DFT results

compound, system, functional, remark, equilibrium charge state for E_F = E_VBM of a-InGaZnO₄ [e], q at E_F = E_CBM of amorphous InGaZnO₄ [e]
near-interface O vacancy with 2 N substituting for 2 adjacent O in model 2 of a-SiO₂ on a-InGaZnO₄, distance from interface 1 into the amorphous InGaZnO₄: 2.3 Å, TASK, one site in one model; shallow levels aren't counted; a nearby site is lower; a lower state of another sort isn't counted; the defect moves or rebonds away from this site; includes a wider rearrangement of the stack; its depth differs with its charge, 4, 0.00
an O vacancy with added N near the interface of amorphous Al2O3 on amorphous InGaZnO4, 0.4 Å into the amorphous Al2O3 from interface 2, HISS, one site in one model; shallow levels aren't counted; includes a wider rearrangement of the stack, 4, -1